Simulation summary

WPd3Pt12 (P4/mmm); DFT (r2SCAN); V/N: 15.2 Å³ per atom
K2NaLiS2 (Ibam); DFT (r2SCAN); V/N: 23.7 Å³ per atom
KMoO(PO4)Cl (P4/nmm); r²SCAN+U; V/N: 17.0 Å³ per atom
Lu4Sc2C3S3 (C2/c); DFT (r2SCAN); V/N: 16.8 Å³ per atom
intermetallic Fe6CoPt (P4/mmm); DFT (r2SCAN); V/N: 12.2 Å³ per atom
yttrium manganese carbide (Y2Mn17C2) (P1); DFT (r2SCAN); V/N: 14.6 Å³ per atom
cesium copper fluoride (Cs3CuF6) (C2/m); DFT (r2SCAN); V/N: 20.4 Å³ per atom
intermetallic Sr2Ga2Al (C2/m); DFT (r2SCAN); V/N: 26.8 Å³ per atom